DFT results

crystal & symmetry & theory & result \\
\hline
intermetallic Sr2Au3GaAl4 & P-4m2 & DFT-r2SCAN & Al 3p electron count per atom (filled states) 2.5; DOS-weighted average of E − E_F over occupied Al 3p states -2.96 eV \\
YPO4 & P21/c & DFT-r2SCAN & Y 4d electron count per atom (filled states) 1.1; occupied Y 4d band center relative to the valence band maximum -3.36 eV; P 3p electron count per atom (filled states) 1.0; occupied P 3p band center relative to the valence band maximum -5.03 eV; O 2p electron count per atom (filled states) 5.0; occupied O 2p band center relative to the valence band maximum -2.69 eV \\
palladium bismuth selenide Pd6BiSe & R-3m & DFT-r2SCAN & Pd 4d electron count per atom (filled states) 9.4; DOS-weighted average of E − E_F over occupied Pd 4d states -2.53 eV; Bi 6s electron count per atom (filled states) 1.7; DOS-weighted average of E − E_F over occupied Bi 6s states -11.12 eV; Bi 6p electron count per atom (filled states) 3.0; DOS-weighted average of E − E_F over occupied Bi 6p states -4.17 eV \\
silver iridium sulfide AgIrS2 & R-3m & DFT-r2SCAN & Ag 4d electron count per atom (filled states) 9.8; occupied Ag 4d band center relative to the valence band maximum -3.91 eV; Ir 5d electron count per atom (filled states) 7.6; occupied Ir 5d band center relative to the valence band maximum -2.64 eV; S 3p electron count per atom (filled states) 4.5; occupied S 3p band center relative to the valence band maximum -4.19 eV \\
CaMg2Au2Al2 & R-3m & DFT-r2SCAN & Au 5d electron count per atom (filled states) 9.7; DOS-weighted average of E − E_F over occupied Au 5d states -5.45 eV; Al 3p electron count per atom (filled states) 3.0; DOS-weighted average of E − E_F over occupied Al 3p states -2.59 eV \\
CuZnTi(PO4)3 & R3c & DFT-r2SCAN & P 3p electron count per atom (filled states) 1.0; occupied P 3p band center relative to the valence band maximum -5.27 eV; O 2p electron count per atom (filled states) 5.0; occupied O 2p band center relative to the valence band maximum -3.10 eV \\
AuU(PO4)2 & C2/m & r2SCAN+U & P 3p electron count per atom (filled states) 1.0; occupied P 3p band center relative to the valence band maximum -6.30 eV; O 2p electron count per atom (filled states) 4.8; occupied O 2p band center relative to the valence band maximum -4.11 eV \\
HfZrCO & R3m & DFT-r2SCAN & O 2p electron count per atom (filled states) 4.9; DOS-weighted average of E − E_F over occupied O 2p states -6.91 eV \\
CaCl2·4H2O & P21/c & r2SCAN+rVV10 & O 2p electron count per atom (filled states) 5.1; occupied O 2p band center relative to the valence band maximum -3.20 eV; H 1s electron count per atom (filled states) 0.4; occupied H 1s band center relative to the valence band maximum -6.05 eV; Cl 3p electron count per atom (filled states) 5.7; occupied Cl 3p band center relative to the valence band maximum -0.48 eV \\
Rb2KBi2 & C2/c & r2SCAN+rVV10 & Rb 4p electron count per atom (filled states) 6.0; DOS-weighted average of E − E_F over occupied Rb 4p states -12.24 eV; K 3p electron count per atom (filled states) 6.0; DOS-weighted average of E − E_F over occupied K 3p states -15.24 eV; Bi 6s electron count per atom (filled states) 1.8; DOS-weighted average of E − E_F over occupied Bi 6s states -10.04 eV \\
intermetallic Pd2Au3Zn4 & C2/m & DFT-r2SCAN & Pd 4d electron count per atom (filled states) 9.6; DOS-weighted average of E − E_F over occupied Pd 4d states -3.11 eV; Au 5d electron count per atom (filled states) 9.8; DOS-weighted average of E − E_F over occupied Au 5d states -5.07 eV; Zn 3d electron count per atom (filled states) 10; DOS-weighted average of E − E_F over occupied Zn 3d states -7.71 eV \\
cesium copper telluride CsCuTe3 & C2/c & r2SCAN+rVV10 & Cs 5p electron count per atom (filled states) 6.0; occupied Cs 5p band center relative to the valence band maximum -8.80 eV; Cu 3d electron count per atom (filled states) 9.8; occupied Cu 3d band center relative to the valence band maximum -2.56 eV; Te 5s electron count per atom (filled states) 1.9; occupied Te 5s band center relative to the valence band maximum -11.28 eV \\
La6SnSb5 & C2/m & r2SCAN+rVV10 & La 5d electron count per atom (filled states) 2.0; La 4f electron count per atom (filled states) 0.1; DOS-weighted average of E − E_F over occupied La 4f states -0.94 eV; Sn 5s electron count per atom (filled states) 1.4; DOS-weighted average of E − E_F over occupied Sn 5s states -6.22 eV; Sn 5p electron count per atom (filled states) 3.0 \\
Sr3EuN2Cl2 & Cm & DFT-r2SCAN & Eu 5d electron count per atom (filled states) 1.2; occupied Eu 5d band center relative to the valence band maximum -3.08 eV; Eu 4f electron count per atom (filled states) 6.9; occupied Eu 4f band center relative to the valence band maximum -0.12 eV; N 2p electron count per atom (filled states) 4.6; occupied N 2p band center relative to the valence band maximum -2.42 eV \\
BaRhAsO6 & P312 & DFT-r2SCAN & Ba 5p electron count per atom (filled states) 5.9; occupied Ba 5p band center relative to the valence band maximum -10.89 eV; Rh 4d electron count per atom (filled states) 6.7; occupied Rh 4d band center relative to the valence band maximum -3.98 eV; As 4s electron count per atom (filled states) 0.7; occupied As 4s band center relative to the valence band maximum -9.38 eV \\
VOF2 & P1 & r2SCAN+U & V 3d electron count per atom (filled states) 2.9; occupied V 3d band center relative to the valence band maximum -3.70 eV; O 2p electron count per atom (filled states) 4.6; occupied O 2p band center relative to the valence band maximum -3.71 eV; F 2p electron count per atom (filled states) 5.6; occupied F 2p band center relative to the valence band maximum -4.84 eV \\
C16H14N2O10 & P-1 & r2SCAN+rVV10 & C 2p electron count per atom (filled states) 2.5; occupied C 2p band center relative to the valence band maximum -5.24 eV; H 1s electron count per atom (filled states) 0.5; occupied H 1s band center relative to the valence band maximum -6.81 eV; O 2p electron count per atom (filled states) 4.7; occupied O 2p band center relative to the valence band maximum -4.39 eV \\
K2Zr3OF12 & R-3m & DFT-r2SCAN & F 2p electron count per atom (filled states) 5.6; occupied F 2p band center relative to the valence band maximum -1.96 eV \\
cobalt rhodium telluride Co3RhTe8 & C2/m & r2SCAN+rVV10 & Co 3d electron count per atom (filled states) 8.0; DOS-weighted average of E − E_F over occupied Co 3d states -1.61 eV; Rh 4d electron count per atom (filled states) 8.4; DOS-weighted average of E − E_F over occupied Rh 4d states -2.74 eV; Te 5s electron count per atom (filled states) 1.9; DOS-weighted average of E − E_F over occupied Te 5s states -11.53 eV \\
Ti3VN4 & Cmmm & DFT-r2SCAN & Ti 3d electron count per atom (filled states) 2.4; DOS-weighted average of E − E_F over occupied Ti 3d states -4.27 eV; V 3d electron count per atom (filled states) 3.5; DOS-weighted average of E − E_F over occupied V 3d states -2.86 eV; N 2p electron count per atom (filled states) 4.2; DOS-weighted average of E − E_F over occupied N 2p states -5.50 eV \\
Ce3O4Br & Cmcm & r2SCAN+U & Ce 5d electron count per atom (filled states) 1.2; occupied Ce 5d band center relative to the valence band maximum -4.72 eV; Ce 4f electron count per atom (filled states) 1.2; occupied Ce 4f band center relative to the valence band maximum -0.49 eV; O 2p electron count per atom (filled states) 4.7; occupied O 2p band center relative to the valence band maximum -4.17 eV \\
C26H14Cl2N2O4 & P-1 & r2SCAN+rVV10 & C 2p electron count per atom (filled states) 2.5; occupied C 2p band center relative to the valence band maximum -5.78 eV; H 1s electron count per atom (filled states) 0.6; occupied H 1s band center relative to the valence band maximum -7.22 eV; O 2p electron count per atom (filled states) 4.6; occupied O 2p band center relative to the valence band maximum -3.83 eV \\
C6H8N6O4 & P-1 & r2SCAN+rVV10 & C 2p electron count per atom (filled states) 2.3; occupied C 2p band center relative to the valence band maximum -5.93 eV; H 1s electron count per atom (filled states) 0.6; occupied H 1s band center relative to the valence band maximum -6.81 eV; O 2p electron count per atom (filled states) 4.5; occupied O 2p band center relative to the valence band maximum -3.13 eV \\
K2In2B2P4O16(OH)2 & P-1 & DFT-r2SCAN & O 2p electron count per atom (filled states) 5.0; occupied O 2p band center relative to the valence band maximum -2.73 eV \\
intermetallic TiAu4In & Pmmm & DFT-r2SCAN & In 5p electron count per atom (filled states) 2.3; DOS-weighted average of E − E_F over occupied In 5p states -4.49 eV \\
intermetallic Nb6ZnIn & Cmmm & DFT-r2SCAN & Nb 4d electron count per atom (filled states) 4.3; DOS-weighted average of E − E_F over occupied Nb 4d states -1.80 eV; Zn 3d electron count per atom (filled states) 9.9; DOS-weighted average of E − E_F over occupied Zn 3d states -7.04 eV; In 5s electron count per atom (filled states) 1.0; DOS-weighted average of E − E_F over occupied In 5s states -6.64 eV \\
intermetallic ScPtAuIn & F-43m & DFT-r2SCAN & Sc 3d electron count per atom (filled states) 1.8; DOS-weighted average of E − E_F over occupied Sc 3d states -2.76 eV; Pt 5d electron count per atom (filled states) 9.1; DOS-weighted average of E − E_F over occupied Pt 5d states -3.27 eV; Au 5d electron count per atom (filled states) 9.6; DOS-weighted average of E − E_F over occupied Au 5d states -5.25 eV \\
Tl2OsBr2Cl4 & C2/m & r2SCAN+rVV10 & Tl 6s electron count per atom (filled states) 2.0; occupied Tl 6s band center relative to the valence band maximum -4.19 eV; Tl 6p electron count per atom (filled states) 0.8; Os 5d electron count per atom (filled states) 6.1; occupied Os 5d band center relative to the valence band maximum -3.51 eV; Br 4p electron count per atom (filled states) 5.2 \\
intermetallic Pd2AuIn2 & P4/mbm & DFT-r2SCAN & In 5p electron count per atom (filled states) 2.1; DOS-weighted average of E − E_F over occupied In 5p states -3.49 eV \\
yttrium gold telluride Y4AuTe & Pnma & DFT-r2SCAN & Te 5p electron count per atom (filled states) 4.4; DOS-weighted average of E − E_F over occupied Te 5p states -4.33 eV \\
K6Si2OS6 & P21/c & r2SCAN+rVV10 & K 3p electron count per atom (filled states) 6.0; occupied K 3p band center relative to the valence band maximum -12.87 eV; Si 3p electron count per atom (filled states) 1.8; occupied Si 3p band center relative to the valence band maximum -5.85 eV; O 2p electron count per atom (filled states) 5.1; occupied O 2p band center relative to the valence band maximum -4.39 eV \\
Sr4LaCo5O15 & C2 & r2SCAN+U & La 5d electron count per atom (filled states) 1.1; DOS-weighted average of E − E_F over occupied La 5d states -2.95 eV; La 4f electron count per atom (filled states) 0.2; DOS-weighted average of E − E_F over occupied La 4f states -1.95 eV; Co 3d electron count per atom (filled states) 6.8; DOS-weighted average of E − E_F over occupied Co 3d states -5.09 eV \\